Computed values

[PBEsol] Zr3Ir2Cu (Cmmm) (remark: doubtful: it relaxed to a cell whose proportions differ from the given one's by over 8%): cell volume per atom = 17 A^3/atom